DFT results

compound & symmetry & functional & D(E) averaged from about 0.4 eV below to about 0.4 eV above E_F [states/eV per atom] \\
\hline
HfTiZr2Se2Te6 & No. 1 & OFR2 & 0.303 \\